Crystal  Case  Theory  Remark  Thermochemical threshold at 0 K [eV]
the gas-phase ion-pair formation e⁻ + ZnEt(nPr) → Zn(nPr)⁺ + C2H5⁻ + e⁻  -  PBE0-D3(BJ)//ωB97X-D3(BJ)  not checked against measurements  9.90
gas-phase dissociative ionization e⁻ + iPrCpH → C5H5⁺ (SMILES [C]1=CC=CC1) + iPr + 2 e⁻  parent molecule: 1-isopropylcyclopentadiene  r2SCAN-D4//ωB97X-D3(BJ)  a ground state's spin is unsure  12.45
gas-phase dissociative ionization e⁻ + YH(OEt)2 → Y(OEt)2⁺ + H + 2 e⁻  -  ωB97M-V//ωB97X-D3(BJ)  not checked against measurements  8.36
the gas-phase dissociative electron attachment e⁻ + InH(OMe)2 → InH(OMe)⁻ + OCH3  -  B2GP-PLYP-D3(BJ)//ωB97X-D3(BJ)  not checked against measurements  1.34
reaction SeO2Cl(g) + e⁻ → SeO2⁺(g) + Cl⁻(g) + e⁻  -  r2SCAN-D4//ωB97X-D3(BJ)  not checked against measurements  8.85
gas-phase dissociative ionization e⁻ + RhCp(C4H6) → Rh(C4H6) + Cp⁺ + 2 e⁻  ligand: butadiene  B2GP-PLYP-D3(BJ)//ωB97X-D3(BJ)  not checked against measurements  13.00
gas-phase electron-impact dissociative ionization Ru(OAc)2 + e⁻ → OAc⁺ (rearranged) + Ru(OAc) + 2e⁻  -  B2GP-PLYP-D3(BJ)//ωB97X-D3(BJ)  not checked against measurements  12.11
the gas-phase dissociative ionization e⁻ + HfCl2(NH3) → HfCl2⁺ + NH3 + 2 e⁻  -  B2GP-PLYP-D3(BJ)//ωB97X-D3(BJ)  not checked against measurements  8.29
the gas-phase dissociative ionization e⁻ + Mg(iPr-amd)2 → Mg(iPr-amd) + iPr-amd⁺ (rearranged) + 2 e⁻  iPr-amd: N,N'-diisopropylacetamidinato  PBE0-D3(BJ)//ωB97X-D3(BJ)  not checked against measurements  10.00
gas-phase dissociative ionization e⁻ + Mo(EtCp)(CO)2(NO) → Mo(EtCp)(CO)2⁺ (rearranged) + NO + 2 e⁻  -  ωB97M-V//ωB97X-D3(BJ)  not checked against measurements; far from the other functionals; a ground state's spin is unsure  9.65
reaction SiFI2(g) + e⁻ → SiI2⁺(g) + F⁻(g) + e⁻  -  ωB97M-V//ωB97X-D3(BJ)  not checked against measurements  10.02
formation of a rearranged MoHCl4⁺ ion via e⁻ + MoH2Cl4 → MoHCl4⁺ + H + 2e⁻ in the gas phase  -  r2SCAN-D4//ωB97X-D3(BJ)  not checked against measurements; the neutral has a lower form  9.81